Simulation summary

## FeN4Sr4Zn (C2/m)
r²SCAN results
largest site-resolved magnetic moment: 2.40 Bohr magnetons
magnetisation μ0M: 0.00 T
energy gain of the FM state over the most stable alternative spin configuration: -126.8 meV per magnetic atom

## AuF7Ru (P-1)
r2SCAN+rVV10 results
largest site-resolved magnetic moment: 1.49 Bohr magnetons
magnetisation μ0M: 0.00 T
energy gain of the FM state over the most stable alternative spin configuration: -3 meV per magnetic atom

## O3Ru (Ama2)
r2SCAN+rVV10 results
largest site-resolved magnetic moment: 0.51 Bohr magnetons
magnetisation μ0M: 0.00 T
energy gain of the FM state over the most stable alternative spin configuration: -101 meV per magnetic atom

## Cu3O5V (P2/m)
r2SCAN+U results
largest site-resolved magnetic moment: 0.89 Bohr magnetons
magnetisation μ0M: 0.00 T
abs(P(EF)): 0.00 %

## Li8RhS6 (R-3)
r²SCAN results
largest site-resolved magnetic moment: 0.35 Bohr magnetons
magnetisation μ0M: 0.05 T
abs(P(EF)): 71 %
energy gain of the FM state over the most stable alternative spin configuration: 24 meV per magnetic atom

## MoNiO3 (R3c)
r2SCAN+U results
largest site-resolved magnetic moment: 1.64 Bohr magnetons
magnetisation μ0M: 0.00 T
energy gain of the FM state over the most stable alternative spin configuration: -63 meV per magnetic atom

## FeMoO4 (P-1)
r2SCAN+U results
largest site-resolved magnetic moment: 3.98 Bohr magnetons
magnetisation μ0M: 0.00 T
energy gain of the FM state over the most stable alternative spin configuration: -61 meV per magnetic atom

## Mo3O5 (P-1)
r2SCAN+U results
largest site-resolved magnetic moment: 1.59 Bohr magnetons
magnetisation μ0M: 0.00 T

## FeSnAs (P-3m1)
r2SCAN+rVV10 results
largest site-resolved magnetic moment: 2.84 Bohr magnetons
abs(P(EF)): 25 %

## Al2Co2CuNiZr2 (R3m)
GGA-PBEsol results
remark: the magnetic order is undecided
largest site-resolved magnetic moment: 0.24 Bohr magnetons
magnetisation μ0M: 0.06 T
abs(P(EF)): 10 %
energy gain of the FM state over the most stable alternative spin configuration: 1 meV per magnetic atom

## CrITe (P41212)
r2SCAN+rVV10 results
largest site-resolved magnetic moment: 3.16 Bohr magnetons
magnetisation μ0M: 0.40 T
energy gain of the FM state over the most stable alternative spin configuration: 18 meV per magnetic atom

## O6Ru2S (P2/c)
r2SCAN+rVV10 results
largest site-resolved magnetic moment: 1.29 Bohr magnetons
magnetisation μ0M: 0.00 T